formula, space group, expt., method, remark, result
Ba3GeO5, I4/mcm, "Ba3GeO5 (tetragonal): refractive index 1.9 (at 589 nm, least principal value)", DFT-HSE06, -, optical permittivity ε_opt 3.52; refractive index 1.88; double refraction 0.001; optical reflectivity at photon energies below E_g 0.093; electronic polarisability 17.0 Å³ per formula unit
Rb2KRhF6, Fm-3m, -, DFT-HSE06, -, optical permittivity ε_opt 2.18; refractive index 1.48; double refraction 0.000; optical reflectivity at photon energies below E_g 0.037; electronic polarisability 11.9 Å³ per formula unit
TlDyTe2, R-3m, -, r2SCAN and r2SCAN+rVV10, -, optical permittivity ε_opt 9.03; ionic part of the relative permittivity 11.4; refractive index 3.00; double refraction 0.086; optical reflectivity at photon energies below E_g 0.251; electronic polarisability 23.6 Å³ per formula unit
AgCd2GaSe2S2, Cm, -, r2SCAN and r2SCAN+rVV10, -, optical permittivity ε_opt 6.95; ionic part of the relative permittivity 3.89; refractive index 2.64; double refraction 0.101; optical reflectivity at photon energies below E_g 0.202; electronic polarisability 31.3 Å³ per formula unit
Sr4LaO(BO3)3, Cm, -, DFT-HSE06, -, optical permittivity ε_opt 2.88; refractive index 1.70; double refraction 0.031; optical reflectivity at photon energies below E_g 0.067; electronic polarisability 24.2 Å³ per formula unit
CrPSe3S, C2/m, -, DFT-HSE06, -, optical permittivity ε_opt 7.36; refractive index 2.71; double refraction 0.731; optical reflectivity at photon energies below E_g 0.213; electronic polarisability 22.3 Å³ per formula unit
Ba2ZnN2, I4/mmm, -, DFT-HSE06, -, optical permittivity ε_opt 5.66; refractive index 2.38; double refraction 0.494; optical reflectivity at photon energies below E_g 0.167; electronic polarisability 16.3 Å³ per formula unit
PtTiO4, I41md, -, DFT-r2SCAN, -, optical permittivity ε_opt 8.42; ionic part of the relative permittivity 27.8; refractive index 2.90; double refraction 0.253; optical reflectivity at photon energies below E_g 0.238; electronic polarisability 10.9 Å³ per formula unit
indium monosulfide (InS), R3m, -, r2SCAN and r2SCAN+rVV10, -, optical permittivity ε_opt 6.25; ionic part of the relative permittivity 2.52; refractive index 2.50; double refraction 0.124; optical reflectivity at photon energies below E_g 0.184; electronic polarisability 8.00 Å³ per formula unit
CuRhSnS4, Imma, -, DFT-HSE06, -, optical permittivity ε_opt 9.10; refractive index 3.02; double refraction 0.147; optical reflectivity at photon energies below E_g 0.252; electronic polarisability 22.8 Å³ per formula unit
MoO2(HPO4)·H2O, P2_1/m, -, r2SCAN and r2SCAN+rVV10, has imaginary modes, optical permittivity ε_opt 2.89; refractive index 1.70; double refraction 0.171; optical reflectivity at photon energies below E_g 0.067; electronic polarisability 12.7 Å³ per formula unit; highest polar LO phonon frequency 3752 cm⁻¹
Ba3Hf2TiO9, P-3m1, -, DFT-HSE06, -, optical permittivity ε_opt 4.48; refractive index 2.12; double refraction 0.003; optical reflectivity at photon energies below E_g 0.128; electronic polarisability 26.8 Å³ per formula unit
SrCaZn2F8, I-4, -, DFT-HSE06, -, optical permittivity ε_opt 2.16; refractive index 1.47; double refraction 0.006; optical reflectivity at photon energies below E_g 0.036; electronic polarisability 10.8 Å³ per formula unit
Er3GaS6, Cmc2_1, -, DFT-r2SCAN, -, optical permittivity ε_opt 6.02; ionic part of the relative permittivity 6.82; refractive index 2.45; double refraction 0.059; optical reflectivity at photon energies below E_g 0.177; electronic polarisability 33.2 Å³ per formula unit
Sr2Ge3O8, C2/m, -, DFT-HSE06, -, optical permittivity ε_opt 3.28; refractive index 1.81; double refraction 0.077; optical reflectivity at photon energies below E_g 0.083; electronic polarisability 16.9 Å³ per formula unit
Ba5Ga4Se10, Fmm2, -, DFT-HSE06, -, optical permittivity ε_opt 6.06; refractive index 2.46; double refraction 0.074; optical reflectivity at photon energies below E_g 0.178; electronic polarisability 80.6 Å³ per formula unit